Simulation summary

Q: What does r2SCAN+rVV10 give for W3Ta2S9Se (R3m)?
A: The cell parameter a is 3.246 Å and the length of lattice vector c is 92.92 Å.

Task: estimate the vdW-DF2 result for GaCu2Ca2 (C2/c).
Answer: DOS within ~0.2 eV of EF 0.615 states/eV per atom